{"compound": "Na3Y2ScSe6", "space_group": "C2/m", "method": "r2SCAN", "r2SCAN gap without the coupling [eV]": 2.00}
{"compound": "orthorhombic NaLiCdBr4", "space_group": "#74", "method": "r²SCAN+rVV10", "electron mass (along b) [m_e]": 0.35, "electron mass (along a) [m_e]": 0.37, "electron mass (along c) [m_e]": 0.39}
{"compound": "orthorhombic TaRuZn", "space_group": "#63", "method": "r2SCAN", "wavelength (dip in reflectance) [nm]": 670, "reflectance (dip in reflectance) [%]": 45}
{"compound": "K2Y2NpS6", "space_group": "C2/m", "method": "r²SCAN+rVV10", "mean Bader charge (K) [e]": 0.82, "mean Bader charge (Y) [e]": 2.03, "mean Bader charge (Np) [e]": 2.05, "mean Bader charge (S) [e]": -1.29}
{"compound": "rhombohedral Ni3Co3Te8", "space_group": "#166", "method": "r2SCAN", "plasma frequency [eV]": 3.01, "rms Fermi velocity [×10⁵ m/s]": 4.13, "resistivity times mean free path [×10⁻¹⁶ Ω m²]": 24.6, "lowest plasma frequency [eV]": 2.90, "highest plasma frequency [eV]": 3.21, "resistivity times mean free path along best axis [×10⁻¹⁶ Ω m²]": 21.7}
{"compound": "monoclinic CaLaGa3S7", "space_group": "#4", "method": "HSE06", "theoretical least direct gap [eV]": 3.33, "theoretical band gap with spin-orbit coupling [eV]": 3.32}
{"compound": "orthorhombic La3BO3N2", "space_group": "#62", "method": "r2SCAN", "gap slope with pressure [meV/GPa]": -2.7, "theoretical gap slope with log volume [eV]": 0.35, "theoretical least direct gap slope with log volume [eV]": 0.35, "hydrostatic bulk modulus [GPa]": 133}
{"compound": "antifluorite Na2Po", "method": "r²SCAN+rVV10", "electrons per atom (filled shells, Po 6p)": 5.3, "band centre from the valence band top (filled shells, Po 6p) [eV]": -0.77}